Computed values

## YScO3 (Pnma)
r2SCAN+D3(BJ) results
V/N: 12.1 Å³ per atom

## FLa2NSe (110) surface (C2/m), t_film = 11.4 Å
HISS results
ionization potential (IP): 5.38 eV